DFT results

[r2SCAN] Co substituting for Al at the Σ3 (111)[1-10] symmetric tilt grain boundary in CsCl-type NiAl, most stable site, one solute atom per 0.57 nm²: shortest Co-Ni distance from the solute = 2.32 Å, shortest Co-Al distance from the solute = 2.80 Å, Bader charge of the Co solute = 0.13 e, Hirshfeld magnetic moment of the Co solute = 1.93 μB, Voronoi volume of the Co solute = 11.5 Å³